First-principles data

At the r2SCAN meta-GGA level, HfZr5Sn2Ge (space group Amm2) shows an electronic density of states near the Fermi level (within about 0.4 eV) of 0.508 states/eV per atom and an alloy formation enthalpy from the P-62m parent compounds Hf6Sn2Ge and Zr6Sn2Ge of -14.20 meV atom⁻¹.
According to rev-vdW-DF2, Co_Ni⁰ (site 3 of 3) in RuCo2Ni3Al6 (space group I4mm) (24-atom supercell, referenced to the pure elements) (remark: doubtful: it includes the strain energy of another functional's geometry) has an energy of formation of 0.07 eV.
At the r2SCAN meta-GGA level, the Ti5RhPd4 (110) surface (space group P4/mmm) (8.0 Å thick layer) shows an E_vac − E_F of 4.15 eV.
According to HSE06 hybrid DFT, the (110) surface of Rh4Al (space group I4/m) (16.9 Å film) (remark: doubtful: it includes the strain energy of another functional's geometry) has a γ_surf of 2.52 J/m^2.
According to PET-OMat-S (machine-learned potential), Mg3Y3Cu2Ga (space group P-62m) has a lowest Γ-point phonon frequency excluding acoustic modes (imaginary reported as negative) of 83.80 cm⁻¹.
At the MACE-MPA-0 (machine-learned potential) level, Mg2Au2Ag3 (space group C2/m) shows a formation enthalpy of -0.30 eV per atom.
According to HSE06 hybrid DFT, NbMoF6 (space group P4/mmm) (remark: doubtful) has a magnetic moment per atom of 0.38 Bohr magnetons per atom.
At the MACE-MPA-0 (machine-learned potential) level, Nb_Ti⁰ (site 3 of 3) in NbTi3O8 (space group Pmm2) (24-atom supercell, referenced to the pure elements) shows an energy of formation of 2.63 eV.